- Al–N bond cleavage in AlCl2(H2O)-NHAl(OH)2(H2O) (a cluster model of AlN) by OH⁻ in aqueous solution, 3 further explicit waters, etchant at 1 mol/L, hydrolysis: ωB97M-V/SMD//B3LYP-D4 (remark: this method missed its lab check; the metal has fewer neighbors than in many solids, so may react far more easily than its film; the metal may hold too few waters; ωB97M-V's barriers on metals are below measured ones; forms with a further bridge, which can be much lower, were left out) gas-phase electronic component of the free-energy barrier at 25 °C 25.2 kJ/mol, solvation contribution to the Gibbs free energy of activation (implicit solvent, 25 °C) 31.2 kJ/mol, ΔZPE term of the free-energy barrier ΔG‡ at 25 °C -14.4 kJ/mol, thermal enthalpy part of the Gibbs energy barrier at 25 °C 2.1 kJ/mol, entropy correction (-TΔS) to the Gibbs activation energy at 25 °C -5.3 kJ/mol
- the aqueous cleavage of the Si-N bond of Si(OH)3-NH2 (a cluster model of silicon nitride) by HF, 1 further explicit water, etchant at 1 mol/L, associative path: ωB97M-V/SMD//B3LYP-D4 (remark: this method missed its lab check; another of the molecules may react from a side branch more easily; ωB97M-V's Si-N barriers are far below those from measured etch rates) gas-phase electronic component of the free-energy barrier at 25 °C 12.0 kJ/mol, solvation contribution to the Gibbs free energy of activation (implicit solvent, 25 °C) -40.3 kJ/mol, ΔZPE term of the free-energy barrier ΔG‡ at 25 °C 15.9 kJ/mol, thermal enthalpy part of the Gibbs energy barrier at 25 °C -3.0 kJ/mol, entropy correction (-TΔS) to the Gibbs activation energy at 25 °C 46.5 kJ/mol
- Ge–Ge bond rupture on NH2O⁻ attack in aqueous medium (germanium represented by the cluster GeH(GeH3)(OH)–GeH3), 3 further explicit waters, etchant at 1 mol/L, associative path: ωB97M-V/SMD//B3LYP-D4 (remark: this method missed its lab check; ωB97M-V's barriers for Ge and SiGe are far above those from measured etch rates) gas-phase electronic component of the free-energy barrier at 25 °C -32.9 kJ/mol, solvation contribution to the Gibbs free energy of activation (implicit solvent, 25 °C) 66.7 kJ/mol, ΔZPE term of the free-energy barrier ΔG‡ at 25 °C -9.2 kJ/mol, thermal enthalpy part of the Gibbs energy barrier at 25 °C 3.0 kJ/mol, entropy correction (-TΔS) to the Gibbs activation energy at 25 °C 45.3 kJ/mol